| compound | space group | case | method | calculated band gap [eV] |
|---|---|---|---|---|
| (100)-oriented ordered Mg<sub>0.5</sub>Hg<sub>0.5</sub>Se surface | No. 33 | 11.1 Å thick layer | TM | 1.52 |
| α-diplatinum silicide | - | - | HSEsol | 0.00 |